Computed values

[SevenNet-0 (machine-learned potential)] tetragonal Ti2FeIn (P4/mmm, No. 123): ΔE_f = -0.38 eV atom⁻¹
[PBEsol] rhombohedral Rb2K2ZnP2 (R3m, No. 160): ΔE_f = -0.36 eV atom⁻¹
[HSE06] monoclinic Ba3Li2ZnCd3Ga6 (C2, No. 5) (remark: doubtful: it includes the strain energy of another functional's geometry): ΔE_f = -0.32 eV atom⁻¹
[PBEsol] orthorhombic Ni2PtAgCu4 (Pmm2, No. 25): ΔE_f = 0.02 eV atom⁻¹